Computed values

Calculations on the etch step *Pt + *O → PtO(g) (the Pt is an adatom, and takes O from the terrace) on Pt(111) with a terrace O density of 0.9 per nm² (in-plane supercell area: 1.07 nm2) with RPBE//r²SCAN+rVV10 (remark: not checked against measurements; its electronic state is in doubt; the product is barely a minimum) yield a reverse barrier (from the adsorbed products) of 0.06 eV.

Calculations on silicon dangling bond with two Si neighbors and one O neighbor, near the interface between Si(001) and Al2O3 (0.6 Å into the Si from interface 1, the upper (001) face of Si against Al2O3, total charge 0, reaction: Si• + H2O → Si-OH + H) with HISS (remark: one path at one site in one model; the released atom ends up bonded, not free; an end point may not be fully relaxed; more than one step, with one saddle converged; not checked against measurements) yield a reverse barrier of 0.95 eV.

Calculations on the etch step (*O)2Si(OH)2 + H2O(g) + NH3(g) → (*O)Si(OH)3 + *OH + NH3(g) (H2O breaking the Si-O back bond, with NH3 as the proton's relay; once the site has reacted with 1 H2O) on SiO2(101) surface in the α-cristobalite phase with a silanol number of 4.9 OH/nm² (single silanols) (lateral cell size: 1.63 nm²) with HSE06-D3(BJ)//r²SCAN+rVV10 (remark: r2SCAN+rVV10 missed its lab check on barriers; a higher saddle may lie on the way; the saddle covers only a later part of the step; the saddle covers only part of the step) yield a reverse barrier (from the adsorbed products) of 0.50 eV.

With HISS, we obtain for an O vacancy near the interface of amorphous Al2O3 on bixbyite In2O3(001) (5.1 Å into the amorphous Al2O3 from interface 2, total charge +1, reaction: H in the O vacancy → the vacancy + H on a nearby anion) (remark: one path at one site in one model; the products have a lower arrangement; not checked against measurements) a reverse barrier of 0.05 eV and a reaction energy (final less initial state) of 2.64 eV.

With r²SCAN+rVV10, we obtain for the reaction N-H* + Si2Cl6 → N-Si(SiCl3)Cl2* + HCl (first ligand exchange; SiCl3 = trichlorosilyl) on β-Si3N4(0001) bearing 6.0 NH2 groups and 6.0 NH groups per nm² (1.50 nm² simulation cell) (remark: this method missed its lab check on barriers; other bonds change too) a reverse barrier (from the adsorbed products) of 1.08 eV and an overall barrier (largest rise from any state to a later one, desorption included) of 0.92 eV.

Calculations on the reaction SiCl4 → SiCl3* + Cl* (dissociative adsorption) on clean Mo(110) (1.12 nm² simulation cell) with RPBE//r²SCAN+rVV10 (remark: r2SCAN+rVV10 missed its lab check on barriers; other bonds change too) yield a reverse barrier of 4.58 eV.

With r2SCAN, we obtain for ordinary oxygen site in the vicinity of the interface of amorphous Al2O3 on amorphous InGaZn4O7 (5.1 Å into the amorphous Al2O3 from interface 2, total charge +1, reaction: O-H → H on another O, sought towards the channel's middle) (remark: one path at one site in one model; the products have a lower arrangement; not checked against measurements) a reverse barrier of 0.62 eV and a reaction energy (final less initial state) of 0.99 eV.

Calculations on a regular O atom near the interface of amorphous Al2O3 on ZnO(11-20) (1.3 Å into the amorphous Al2O3 from interface 2, total charge +1, reaction: O-H → H on another O, sought towards the channel's middle) with HSE06 (remark: one path at one site in one model; not checked against measurements) yield a reverse barrier of 0.54 eV.

Calculations on oxygen vacancy near the GeO2/Ge(001) interface (0.6 Å into the amorphous GeO2 from interface 1, total charge +1, reaction: among the atoms of Ge-H-Ge, a step that breaks Ge-H and forms Ge-Ge and O-H) with r2SCAN (remark: one path at one site in one model; a more direct path may be much lower; may include a change elsewhere in the stack; more than one step, with one saddle converged; the products have a lower arrangement; not checked against measurements) yield a reverse barrier of 0.99 eV.

With r²SCAN+rVV10, we obtain for the reaction GaCl3(g) → GaCl2* + Cl* (dissociative adsorption; the two halves go to opposite ends of two neighbouring dimers) at whichever two nearby dimer atoms give the lowest path (bare Ge and bare Ge) on clean Ge(001)-(2×1) (2.56 nm² simulation cell) (remark: this method missed its lab check on barriers; a higher saddle may lie on the way; a lower path may exist; other bonds change too) a reverse barrier of 0.65 eV.

With rev-vdW-DF2//r²SCAN+rVV10, we obtain for the ligand transfer F* + AlCl(CH3)2 → Cl* + AlF(CH3)2, which hands Cl to a top Ga atom (originally bonded to 3 F and 2 O; already with 2 Cl in place of as many F) on fluorinated β-Ga2O3(010) with 11.6×10¹⁴ F/cm² (in-plane supercell area: 1.37 nm2) (remark: r2SCAN+rVV10 missed its lab check on barriers; a higher saddle may lie on the way; other bonds change too; the surface is metastable, as it has a lower form) a reverse barrier (from the adsorbed products) of 0.33 eV.

With HISS, we obtain for ordinary Si–Si bond in the vicinity of the Si(001)/Si4O5N2 interface (1.0 Å into the Si from interface 1, total charge +1, reaction: among the atoms of Si-H-Si, a step that breaks Si-H and Si-H and forms Si-Si and O-H) (remark: one path at one site in one model; a more direct path may be much lower; the products have a lower arrangement; not checked against measurements) a reverse barrier of 0.85 eV.

Calculations on the etch step (*Si)GeBr3 + Br(g) → *Si• + GeBr4(g) (Br• breaking the last Ge-Si back bond, from the Ge side) on Si(111):H with one H per top Si (in-plane supercell area: 1.15 nm2) with HSE06-D3(BJ)//r²SCAN+rVV10 with a ωB97M-V cluster correction (remark: r2SCAN+rVV10 missed its lab check on barriers; a barrierless path may exist; semilocal DFT tends to lower or remove radicals' barriers; the saddle covers only a later part of the step; the saddle covers only part of the step) yield a reverse barrier (from the adsorbed products) of 0.95 eV.

With HSE06-D3(BJ)//r²SCAN+rVV10, we obtain for the etch step F(g) → F (on the site's own Ge), with none of the surface's bonds parted (the first reaction of F• near the Ge-Ge back bond of (*Ge)2GeF2; once the site has reacted with 1 F2) on Si0.5Ge0.5(100)(2×1) with one F per dimer atom (in-plane supercell area: 1.22 nm2) (remark: this method missed its lab check on barriers; a barrierless path may exist; another bond may react more easily; its electronic state is in doubt; one random arrangement of the alloy; semilocal DFT tends to lower or remove radicals' barriers; the etchant has already bound at the start; the saddle covers only part of the step; the saddle may be that of another motion) a reverse barrier of 0.32 eV.

With LC-ωPBE, we obtain for a Si dangling bond, Si_3 backbonds, near the SiO2/Si0.75Ge0.25(001) interface with Si0.75Ge0.25 pseudomorphic to Si (0.8 Å into the Si0.75Ge0.25 from interface 2, total charge 0, reaction: Si• + H2 → Si-H + H) (remark: one path at one site in one model; the released atom ends up bonded, not free; an end point may not be fully relaxed; the path dips below its end; the same calculation in HSE06 missed its lab check) a reverse barrier of 0.83 eV and a reaction energy (final less initial state) of 0.32 eV.

With HISS, we obtain for oxygen vacancy near the Al2O3/Ge(001) interface (0.4 Å into the amorphous Al2O3 from interface 1, the upper (001) face of Ge against Al2O3, total charge +1, reaction: H in the O vacancy → the vacancy + H on a nearby anion) (remark: one path at one site in one model; an end point may not be fully relaxed; may include a change elsewhere in the stack; more than one step, with one saddle converged; the path dips below its end; the products have a lower arrangement; not checked against measurements) a reverse barrier of 0.64 eV.